{"compound": "hydroxylated bixbyite Y2O3(111), with 3.1 bridging OH per nm²", "system": "O atom (in C5H7O2; bonded to C, and to Y of the surface; accepting an H bond from O) of reacted acetylacetone (enol) (split into C5H7O2 (on Y) and H (on O)), coverage 0.52 per nm²", "method": "r²SCAN+rVV10", "remark": "other products may be lower", "bond length d(O-C) [Å]": 1.27, "O–Y(surf) bond length [Å]": 2.39, "length of the hydrogen bond accepted from oxygen, measured between H and the acceptor [Å]": 1.96, "z − z(top heavy atom of the adsorbate-free surface) [Å]": 0.9}